Calculated properties

| compound | symmetry | case | theory | remark | result |
|---|---|---|---|---|---|
| zinc-blende GaAs | F-43m | As on Ga's site, net spin 0 μB at charge +2 and 1 μB at charge +1 | hybrid DFT (HSE06) | such values missed their lab check | Franck–Condon energy EFC in final charge state +2, from the ground-state geometry of initial charge state +1 0.16 eV; dimensionless Huang–Rhys coupling constant S for the defect relaxing in charge state +2 from its charge +1 geometry 7.5; effective mode energy in charge state +2, one-dimensional +2/+1 configuration coordinate 20 meV; Franck–Condon energy EFC in final charge state +1, from the ground-state geometry of initial charge state +2 0.16 eV; dimensionless Huang–Rhys coupling constant S for the defect relaxing in charge state +1 from its charge +2 geometry 7.9; effective mode energy in charge state +1, one-dimensional +2/+1 configuration coordinate 20 meV |
| β-Ga2O3 | C2/m | Te on O's site, on the O site with 4 Ga neighbours at a mean 2.01 Å, net spin 0 μB at charge +6 and 1 μB at charge +5, in a metastable form at charge +5 | DD-r2SCAN | it has rearranged away from the named sites; the same atoms are lower as another defect; one charge is never the lowest (negative U); an unsure charge correction; such values missed their lab check | Franck–Condon energy EFC in final charge state +6, from the ground-state geometry of initial charge state +5 2.07 eV |
| beta-Si3N4 | No. 176 | point defect Pt(i), overall spin moment 0 μB when the defect charge is 0, 1 μB when it is -1 | DFT (r2SCAN) | one charge is never the lowest (negative U); such values missed their lab check | Franck–Condon energy EFC in final charge state 0, from the ground-state geometry of initial charge state -1 1.01 eV; dimensionless Huang–Rhys coupling constant S for the defect relaxing in charge state 0 from its charge -1 geometry 18; effective mode energy in charge state 0, one-dimensional 0/-1 configuration coordinate 48 meV; Franck–Condon energy EFC in final charge state -1, from the ground-state geometry of initial charge state 0 1.06 eV; dimensionless Huang–Rhys coupling constant S for the defect relaxing in charge state -1 from its charge 0 geometry 19; effective mode energy in charge state -1, one-dimensional 0/-1 configuration coordinate 49 meV |
| monoclinic HfO2 | P21/c | interstitial Co, net spin 0 μB at charge -1 and 1 μB at charge -2 | DFT (r2SCAN) | a lower electronic state was found; one charge is never the lowest (negative U); one charge would lose its carrier to a band; from an extrapolated curve; such values missed their lab check | Franck–Condon energy EFC in final charge state -2, from the ground-state geometry of initial charge state -1 1.73 eV |
| wurtzite AlN | P63mc | interstitial H, net spin 1 μB at charge 0 and 0 μB at charge -1 | DFT (r2SCAN) | one charge is never the lowest (negative U); such values missed their lab check | Franck–Condon energy EFC in final charge state 0, from the ground-state geometry of initial charge state -1 1.07 eV; dimensionless Huang–Rhys coupling constant S for the defect relaxing in charge state 0 from its charge -1 geometry 17; effective mode energy in charge state 0, one-dimensional 0/-1 configuration coordinate 58 meV; Franck–Condon energy EFC in final charge state -1, from the ground-state geometry of initial charge state 0 1.32 eV; dimensionless Huang–Rhys coupling constant S for the defect relaxing in charge state -1 from its charge 0 geometry 18; effective mode energy in charge state -1, one-dimensional 0/-1 configuration coordinate 68 meV |
| sinoite (Si2N2O) | - | point defect H(i), overall spin moment 0 μB when the defect charge is +1, 1 μB when it is 0 | DD-r2SCAN | a lower electronic state was found; one charge is never the lowest (negative U); such values missed their lab check | Franck–Condon energy EFC in final charge state +1, from the ground-state geometry of initial charge state 0 5.25 eV |
| Si | - | Pt(Si)–Sn(Si) complex, overall spin moment 0 μB when the defect charge is 0, 1 μB when it is -1 | DD-r2SCAN | the spin is unsure; such values missed their lab check | Franck–Condon energy EFC in final charge state 0, from the ground-state geometry of initial charge state -1 0.11 eV; dimensionless Huang–Rhys coupling constant S for the defect relaxing in charge state 0 from its charge -1 geometry 6.4; effective mode energy in charge state 0, one-dimensional 0/-1 configuration coordinate 18 meV; Franck–Condon energy EFC in final charge state -1, from the ground-state geometry of initial charge state 0 0.11 eV; dimensionless Huang–Rhys coupling constant S for the defect relaxing in charge state -1 from its charge 0 geometry 6.2; effective mode energy in charge state -1, one-dimensional 0/-1 configuration coordinate 17 meV |
| 4H-SiC | - | point defect Au(i), N↑ − N↓ equivalent to 1 μB at q = 0 and 0 μB at q = -1, higher-lying local minimum at q = 0 | hybrid DFT (HSE06) | one charge is never the lowest (negative U); such values missed their lab check | Franck–Condon energy EFC in final charge state 0, from the ground-state geometry of initial charge state -1 0.45 eV; dimensionless Huang–Rhys coupling constant S for the defect relaxing in charge state 0 from its charge -1 geometry 11; effective mode energy in charge state 0, one-dimensional 0/-1 configuration coordinate 35 meV; Franck–Condon energy EFC in final charge state -1, from the ground-state geometry of initial charge state 0 0.43 eV; dimensionless Huang–Rhys coupling constant S for the defect relaxing in charge state -1 from its charge 0 geometry 9.9; effective mode energy in charge state -1, one-dimensional 0/-1 configuration coordinate 38 meV |
| gallium nitride GaN | - | point defect Si(N), overall spin moment 2 μB when the defect charge is +1, 1 μB when it is 0 | DFT (r2SCAN) | one charge is never the lowest (negative U); the same atoms are lower as another defect; such values missed their lab check | Franck–Condon energy EFC in final charge state +1, from the ground-state geometry of initial charge state 0 0.43 eV; dimensionless Huang–Rhys coupling constant S for the defect relaxing in charge state +1 from its charge 0 geometry 11; effective mode energy in charge state +1, one-dimensional +1/0 configuration coordinate 31 meV; Franck–Condon energy EFC in final charge state 0, from the ground-state geometry of initial charge state +1 0.49 eV; dimensionless Huang–Rhys coupling constant S for the defect relaxing in charge state 0 from its charge +1 geometry 12; effective mode energy in charge state 0, one-dimensional +1/0 configuration coordinate 34 meV |
| α-Al2O3 | - | point defect Br(O), overall spin moment 0 μB when the defect charge is +5, 1 μB when it is +4 | hybrid DFT (HSE06) | it has rearranged away from the named sites; one charge is never the lowest (negative U); an unsure charge correction; such values missed their lab check | Franck–Condon energy EFC in final charge state +5, from the ground-state geometry of initial charge state +4 2.16 eV; dimensionless Huang–Rhys coupling constant S for the defect relaxing in charge state +5 from its charge +4 geometry 41; effective mode energy in charge state +5, one-dimensional +5/+4 configuration coordinate 47 meV; Franck–Condon energy EFC in final charge state +4, from the ground-state geometry of initial charge state +5 2.22 eV; dimensionless Huang–Rhys coupling constant S for the defect relaxing in charge state +4 from its charge +5 geometry 56; effective mode energy in charge state +4, one-dimensional +5/+4 configuration coordinate 35 meV |
| indium phosphide InP | - | point defect Ga(P), overall spin moment 3 μB when the defect charge is +1, 2 μB when it is 0 | hybrid DFT (HSE06) | the same atoms are lower as another defect; the spin is unsure; such values missed their lab check | Franck–Condon energy EFC in final charge state +1, from the ground-state geometry of initial charge state 0 0.27 eV; dimensionless Huang–Rhys coupling constant S for the defect relaxing in charge state +1 from its charge 0 geometry 19; effective mode energy in charge state +1, one-dimensional +1/0 configuration coordinate 13 meV; Franck–Condon energy EFC in final charge state 0, from the ground-state geometry of initial charge state +1 0.31 eV; dimensionless Huang–Rhys coupling constant S for the defect relaxing in charge state 0 from its charge +1 geometry 19; effective mode energy in charge state 0, one-dimensional +1/0 configuration coordinate 16 meV |
| monoclinic ZrO2 | P21/c | Cr on Zr's site, net spin 3 μB at charge -1 and 4 μB at charge -2 | DFT (r2SCAN) | from an extrapolated curve; such values missed their lab check | Franck–Condon energy EFC in final charge state -2, from the ground-state geometry of initial charge state -1 0.88 eV |